Calculated properties

* Na<sub>2</sub>Ga<sub>2</sub>GeS<sub>6</sub> (Fdd2): r2SCAN meta-GGA E<sub>f</sub> -1.0 eV atom⁻¹
* CaPb3Te4 (R-3m), temperature: 600, bands: hse06, carriers: holes, doping: 19: AMSET without the carriers' screening of phonons (r²SCAN's bands fitted to HSE06's, with spin-orbit coupling) AMSET-calculated hole mobility μ<sub>h</sub> at 600 K 76 cm²/(V s), μ<sub>h</sub> (AMSET, 600 K, second-best axis) 105 cm²/(V s), polar optical phonon (POP) fraction of intrinsic hole scattering at 600 K 99 %, intrinsic hole–polar-phonon scattering rate at 600 K 123.5 per ps, μ<sub>h</sub> (p = 10¹⁹ cm⁻³, 600 K, AMSET) 57 cm²/(V s), electrical conductivity σ computed with AMSET for 10¹⁹ cm⁻³ hole doping at 600 K 91 S/cm
* Cs<sub>2</sub>SnGe<sub>3</sub>O<sub>9</sub> (P6<sub>3</sub>/m): HSE06 hybrid DFT calculated bandgap energy 4.7 eV
* YTiSbO6 (P312): r²SCAN with the gap of HSE06, with independent particles film extinction coefficient at 532 nm 0.00, refractive index n of the film at 532 nm 2.05
* YAu<sub>2</sub>Al (P6<sub>3</sub>/mmc): r2SCAN meta-GGA net magnetization 0.0 μB per atom
* 1T-lithium titanium disulfide: r2SCAN meta-GGA E<sub>f</sub> -1.6 eV atom⁻¹
* Y8CN3 (R-3m), (01-15) surface: r²SCAN+rVV10 surface energy γ 1.3 J m⁻²
* Dy<sub>3</sub>TlS (Pnma): r²SCAN, with independent particles film extinction coefficient at 365 nm 1.64, refractive index n of the film at 365 nm 2.07
* chalcopyrite silver aluminium selenide: r2SCAN meta-GGA largest principal value of the r2SCAN BTE lattice thermal conductivity tensor at 300 K 0.92 W/mK, r2SCAN gain in phonon thermal conductivity at 300 K with all elements monoisotopic 0.5 %
* Ba<sub>4</sub>In<sub>2</sub>O<sub>6</sub>(O<sub>2</sub>) (P4/mmm): r²SCAN+rVV10 net magnetization 0.0 μB per atom
* ordered Hf<sub>0.5</sub>Ti<sub>0.5</sub>N (P6<sub>3</sub>/mmc): r2SCAN meta-GGA net magnetization 0.0 μB per atom
* ω-RhCu<sub>2</sub>Al<sub>7</sub>, (102) surface: r2SCAN meta-GGA surface energy γ 1.4 J m⁻²
* CdZn<sub>2</sub>S<sub>3</sub> (Cmc2<sub>1</sub>), temperature: 300: Boltzmann equation in r²SCAN avg. lattice thermal conductivity (LTC) at 300 K with the r2SCAN meta-GGA 11.4 W/mK, worst-direction phonon thermal conductivity k<sub>ph</sub> at 300 K (Boltzmann transport, r2SCAN) 11.24 W/mK, κ<sub>L</sub>,max/κ<sub>L</sub>,min at 300 K (r2SCAN, BTE) 1.05, average phonon linewidth-to-frequency ratio at 300 K from the Boltzmann transport equation with r2SCAN 1.30 %, fraction of the phonon thermal conductivity carried by interband tunneling at 300 K (r2SCAN BTE) 1.00 %
* K2AuSb (Cmcm): AMSET without the carriers' screening of phonons (r²SCAN's bands fitted to HSE06's, with spin-orbit coupling) AMSET-calculated electron mobility μ<sub>e</sub> at 600 K 18 cm²/(V s), maximum n-type power factor at 600 K (AMSET) 4.8 μW/(cm K²), AMSET-predicted Seebeck coefficient α at 600 K for 10¹⁹ cm⁻³ electron doping -302 μV/K, maximum figure of merit zT under electron doping at 600 K using an assumed lattice thermal conductivity 0.22, second-best-axis μ<sub>n</sub> at 600 K computed with AMSET 8 cm²/(V s), polar optical phonon scattering rate of electrons in the pure crystal at 600 K 238.0 per ps
* SrW<sub>2</sub>O<sub>6</sub> (C2/m), (021) surface: r2SCAN meta-GGA surface energy γ 1.0 J m⁻²
* PtS<sub>2</sub> (platinum(IV) sulfide) (R-3m): r²SCAN+rVV10 net magnetization 0.0 μB per atom
* SrCdSnSe<sub>4</sub> (Ama2): an optimally tuned hybrid with spin-orbit coupling calculated bandgap energy 3.0 eV; vs lab value: SrCdSnSe4 (orthorhombic): band gap = 1.54 eV
* Tb(SH)S (P2<sub>1</sub>/m): HSE06 hybrid DFT (remark: 4f levels left out) calculated bandgap energy 3.0 eV
* In<sub>3</sub>S<sub>4</sub> (Fd-3m): r2SCAN meta-GGA relative width of the superconducting gap distribution on the Fermi surface in r2SCAN, with any spin-orbit coupling correction 40 %, clean-limit London penetration depth (r2SCAN, with any spin-orbit correction) 87 nm, ξ<sub>clean</sub> (r²SCAN, incl. spin-orbit coupling correction, if any) 22 nm, r2SCAN λ⟨ω²⟩ with spin-orbit correction where applied 367 meV², ω<sub>log</sub> (r2SCAN, with any SOC correction) 9.9 meV, J<sub>d</sub> (clean limit) 59 MA/cm²
* TiAl<sub>3</sub>C<sub>3</sub> (P6<sub>3</sub>/mmc): r2SCAN meta-GGA modulus of rigidity 146 GPa, Young's modulus (Y) 351 GPa
* B2 strontia: QSGW with the vertex fundamental gap from vertex-corrected quasiparticle self-consistent GW 5.94 eV, E<sub>g</sub>^dir (QSGW + vertex) 5.99 eV; vs lab value: SrO (Fm-3m): band gap = 5.8 eV; SrO (NaCl type, Fm-3m): smallest direct gap = 5.79 eV (single crystal, 2 K, direct gap at X point)
* Ba<sub>3</sub>Pd<sub>4</sub>As<sub>4</sub> (C2/m): r2SCAN meta-GGA E<sub>f</sub> -1.0 eV atom⁻¹
* Ba5V5O14 (P-3m1): Meep, on r²SCAN with the gap of HSE06 wire-grid polarizer extinction ratio at 365 nm 0.5 dB, wire-grid polarizer transmittance at 365 nm 94 %
* GdIr3B2 (P6/mmm): r2SCAN meta-GGA V/N 13 Å^3/atom